Simulation summary

- monoclinic HfO2 (P21/c), interstitial Ag, charge +2, spin 1/2, about Ci symmetry, nucleus: O with 3 Hf at 2.03 to 2.14 Å, 4.74 Å from the atom with the most spin, mean of 2 alike: r²SCAN on HSE06 geometries electric quadrupole interaction constant eQV_zz/h of O-17 0.56 MHz, net unpaired spin inside the atomic Voronoi polyhedron 0.010 electrons
- α-cristobalite SiO2(101) with 4.9 single silanols per nm², gain peak (mostly the O-H stretch of OH bonded to Si) in the infrared difference spectrum (after less before, reacting groups only, field normal to the surface, 20 cm-1 line width) of the step O-HfCl3* + MeNH2 → O-HfCl2(NHMe)* + HCl (earlier: HfCl4 binds at O-H and loses Cl as HCl), 1.6 nm² cell: r²SCAN+rVV10 (remark: not checked against measurements; the product may have lower forms) increase in IIR per cell, reported as one line of the same peak amplitude 6.5 km/mol